Simulation summary

| Crystal | Space group | Case | Functional | Remark | Result |
|---|---|---|---|---|---|
| Ca$_3$WO$_6$ | R$\bar{3}$ | vanadium replacing W (site 1 of 2), substituted fraction x = 1/4 | GGA-PBEsol | - | total spin moment per cell 1 Bohr magnetons; largest local magnetic moment (spin contribution) 0.129 Bohr magnetons |
| chalcopyrite CdSiAs$_2$ | - | $\mathrm{Fe_{Si}}$ center, with 25% iron | PBEsol+SOC | doubtful: the moment doesn't fit the electron count, so bands are partly filled on this k-mesh | total spin moment per cell 3.091 Bohr magnetons; largest local magnetic moment (spin contribution) 2.675 Bohr magnetons; magnitude of the largest atomic orbital magnetic moment 0.100 Bohr magnetons |
| Sr2SiS4 | P21/m | I substituting for S (site 2 of 3), 1 in 16 | TASK | - | total spin moment per cell 1 Bohr magnetons; largest local magnetic moment (spin contribution) 0.278 Bohr magnetons |
| 4M-YSeF | - | $\mathrm{P_{Se}}$ center (site 4 of 4), substituted fraction x = 1/16 | r2SCAN+rVV10 | - | total spin moment per cell 1 Bohr magnetons; largest local magnetic moment (spin contribution) 0.560 Bohr magnetons |
| K$_2$CdSn | Cmcm | $\mathrm{Bi_{Sn}}$ center, substituted fraction x = 1/8 | TM | doubtful | total spin moment per cell 0.250 Bohr magnetons; largest local magnetic moment (spin contribution) 0.009 Bohr magnetons |
| C3N | Cmmm | neutral C-on-N antisite, 32-atom cell | LDA | doubtful | total spin moment per cell 0.000 Bohr magnetons |
| KMnSbI$_6$ | P312 | $\mathrm{V_{I}}$ (q = 0) center, 27-atom host supercell | GGA-PBEsol | - | total spin moment per cell 16 Bohr magnetons; largest local magnetic moment (spin contribution) 4.454 Bohr magnetons |
| PuO | R$\bar{3}$m | $\mathrm{Pu_{i}}$ (q = 0) center, 28-atom host supercell | HSE06 | - | total spin moment per cell 4.102 Bohr magnetons; largest local magnetic moment (spin contribution) 4.586 Bohr magnetons |